First-principles data

| Crystal | System | Functional | Remark | Result |
|---|---|---|---|---|
| amorphous InGaZnO4 of low density (4.75 g/cm³) | O atom (bonded to 1 In, 1 Ga and 1 Zn; 2.98 Å from the defect) at interstitial H (charge -1; as H on metal; nearest metals Ga at 1.6 Å, Zn at 2.1 Å, Ga at 3.2 Å, Zn at 3.4 Å and In at 3.7 Å) | LAK on r2SCAN geometries | such values missed their lab check; a learned potential made the glass; usually not the lowest form at this charge | ¹⁷O quadrupolar coupling constant C_Q 3.36 MHz |
| amorphous-phase Ga$_2$O$_3$ | O atom (bonded to 3 Ga; 3.67 Å from the defect) at interstitial H (charge -1; as a hydroxyl; nearest metals Ga at 2.4 Å, Ga at 2.7 Å, Ga at 2.8 Å, Ga at 2.9 Å and Ga at 3.1 Å) | r²SCAN | such values missed their lab check; a learned potential made the glass; metals trap two of the electrons, and in HSE06 such forms are almost never as stable as charge +1 | ¹⁷O quadrupolar coupling constant C_Q 5.33 MHz; EFG tensor asymmetry 0.36 |